First-principles data

formula & space group & system & functional & remark & result & experimental value \\
\hline
AlGaNAs & R3m, no. 160 & (11-20) facet, 5.3 Å thick layer & PBEsol & - & calculated smallest direct gap 0.506 eV & - \\
face-centered cubic Au & - & (001) facet, 8.3 Å thick layer & rSCAN & doubtful: it includes the strain energy of another functional's geometry & surface energy 1.04 J/m2 & Au (fcc, Fm-3m): mean surface energy = 1.4 J/m² (solid surface tension) \\